First-principles data

We ran r2SCAN meta-GGA on the (100) surface of Ag2NiCr2S6 (space group C2/m) (ending in S over 2 S, from the bulk band edges) and found that its VBM depth below vacuum is 6.1 eV.

We ran r2SCAN meta-GGA on the (311) surface of rock-salt GaN (space group Fm-3m) (ending in half a plane of N over Ga) and found that its surface energy per unit area is 1.3 J m-2.